DFT results

| crystal | system | method | remark | surface stress σs parallel to the 5.06 Å side of the cell (+ tensile, − compressive) [N/m] | transverse surface stress (90° to the 5.06 Å cell axis, tensile > 0) [N/m] | surface shear stress magnitude along the 5.06 Å cell vector [N/m] |
|---|---|---|---|---|---|---|
| freestanding (010)-oriented Hf0.5Zr0.5O2 thin film 6 cation layers thick, cut from the ferroelectric orthorhombic Pca2_1 phase | bare slab in a 1×2 supercell, with c as the polar axis and Hf planes alternating with Zr planes | r2SCAN+rVV10 | not checked against measurements; it may have no barrier to the lower form; only metastable | -2.25 | 1.12 | 0.08 |